First-principles data

PBEsol+D3 predicts that rock-salt magnesium selenide (-2.25% uniaxial strain along [111]) has a theoretical bandgap of 1.71 eV. Experiment gives unstrained MgSe (zinc blende, F-43m) a band gap of 4.05 eV (300 K). HLE17 gives Ti₂AlN (P6₃/mmc) (-2% uniaxial strain along [1-100]) a theoretical bandgap of 0.00 eV. In the lab, unstrained Ti2AlN (MAX phase, P63/mmc) shows a band gap of 0 eV (a metal, no gap). r²SCAN predicts that ilmenite-type nickel titanium oxide (+1.5% uniaxial strain along [1-100]) (remark: not the ground state) has a theoretical bandgap of 2.17 eV. HSE12s gives Zn4AuCu (P4/mmm) a theoretical bandgap of 0.00 eV.